[r²SCAN] Sr2Pd4CuSi3 (P-4m2): bulk modulus B_0 = 105 GPa
[r²SCAN] Tl-1212 TlSr2YCu2O7: bulk modulus B_0 = 131 GPa
[r²SCAN] YRuGa3 (Pm-3m, cubic): bulk modulus B_0 = 121 GPa
[r²SCAN] NaRu2O4 (Pnma, orthorhombic): bulk modulus B_0 = 174 GPa
[r²SCAN] Nb6RuIn (Pm-3, cubic): bulk modulus B_0 = 190 GPa
[r²SCAN] Sc2Co2Ge (C2/c, monoclinic): bulk modulus B_0 = 116 GPa
[r²SCAN] Rb3GaO3 (C2/m, monoclinic): bulk modulus B_0 = 40 GPa
[r²SCAN] HfRuTe (F-43m, cubic): bulk modulus B_0 = 157 GPa